1. tetragonal HfSiO4 [I41/amd, no. 141], Cd substitutional on Hf: r²SCAN (remark: this charge state isn't settled) Bader charge on Cd for defect charge state q = +1 1.47 e